Simulation summary

Calculations on Ca2Cs3I9Pb in No. 164 with r2SCAN+rVV10 yield a centroid of the occupied I 5p PDOS (E_VBM = 0) of -1.09 eV.

Calculations on LiRbTe2Tl2 in No. 26 with r2SCAN+rVV10 yield a centroid of the occupied Te 5s PDOS (E_VBM = 0) of -9.91 eV, a number of electrons in occupied 5p states per Te atom of 4.8 and a centroid of the occupied Te 5p PDOS (E_VBM = 0) of -1.25 eV.

Calculations on Ni3Sb4U3 in No. 220 with DFT-r2SCAN yield a centroid of the occupied Sb 5s PDOS (E_VBM = 0) of -9.62 eV, a number of electrons in occupied 5p states per Sb atom of 3.4 and a centroid of the occupied Sb 5p PDOS (E_VBM = 0) of -3.02 eV.

With r2SCAN+rVV10, we obtain for Bi4HgS7 in No. 8 a centroid of the occupied S 3p PDOS (E_VBM = 0) of -2.39 eV.

Calculations on I2Pb2Te in No. 164 with r2SCAN+rVV10 yield a centroid of the occupied Te 5p PDOS (E_VBM = 0) of -1.64 eV, a number of electrons in occupied 5p states per I atom of 5.2 and a centroid of the occupied I 5p PDOS (E_VBM = 0) of -1.98 eV.

Calculations on C11H17ClPd in No. 2 with r2SCAN+rVV10 yield a centroid of the occupied Cl 3p PDOS (E_VBM = 0) of -2.38 eV.

Calculations on AtLuSe in No. 59 with r2SCAN+rVV10 yield a centroid of the occupied At 6p PDOS (E_VBM = 0) of -1.59 eV.

Calculations on TlAg2BiI6 in R3 with r2SCAN+rVV10 yield a centroid of the occupied Bi 6s PDOS (E_VBM = 0) of -10.85 eV, a number of electrons in occupied 6p states per Bi atom of 2.3, a number of electrons in occupied 5p states per I atom of 5.3 and a centroid of the occupied I 5p PDOS (E_VBM = 0) of -2.14 eV.